Computed values

- La₂Y₂O₄TeSe (Amm2, no. 38): DFT (PBEsol) longitudinal acoustic velocity (polycrystalline average) 4.325 km/s, S-wave velocity of the polycrystalline material 2.086 km/s, ΘD (elastic) 259.9 K